Calculated properties

| Crystal | Case | Theory | Remark | Stable charge with the Fermi level at the VBM of Si [e] | Stable charge with the Fermi level at the CBM of Si [e] |
|---|---|---|---|---|---|
| silicon vacancy close to the Si(001)/Si4O5N2 interface | depth 7.7 Å in Si (interface 1), site coordinated by 4 Si | TASK | one site in one model; shallow levels aren't counted; a broken-symmetry spin state | 0.00 | -2 |
| P on Si's site near the interface of HfO2/SiO2 on Si(001) | 2.1 Å into the Si from interface 1, the upper (001) face of Si against SiO2 | r²SCAN | one site in one model; shallow levels aren't counted; includes a wider rearrangement of the stack | 1 | 0.00 |
| an N vacancy with added 2 F near the interface of Si2N2O on Si(001) | 0.2 Å into the Si from interface 1 | HSE | one site in one model; shallow levels aren't counted | 2 | 1 |
| a regular Si-Si bond with added H and OH near the interface of SiO2 on Si(001) (model 3) | 1.6 Å into the Si from interface 1 | HSE | one site in one model; shallow levels aren't counted; a lower structure may be missing; its depth differs with its charge | 2 | 0.00 |